Computed values

With MACE-MPA-0 (machine-learned potential), we obtain for Pd7AuIn4 (#8) (close dopant pair) a pairwise interaction energy ΔE_int (positive = repulsive) of 0.103 eV. Calculations on Zr2TiVS8 (#164) with r2SCAN yield a max. atomic spin moment ms of 1.341 μ_B. Calculations on the Sc2As(10-10) surface (#189) (6.3 Å slab) with MS-PBEl yield a DOS within ~0.2 eV of EF of 1.054 states/eV per atom. Calculations on a neutral N-on-S antisite in Sc2NS (P63/mmc) (32-atom cell) with r2SCAN yield a DOS within ~0.4 eV of EF of 0.339 states/eV per atom.